| crystal | symmetry | system | method | shear modulus [GPa] | elastic modulus (E) [GPa] |
|---|---|---|---|---|---|
| LaAuGe | P-6m2 | no spin | r2SCAN | 39 | 101 |